Computed values

monoclinic GeSe$_2$Sn [C2/m], uniaxially strained by +1% along [0001] | PET-MAD-S 1.6 (machine-learned potential) | volume 25.0 Å³/atom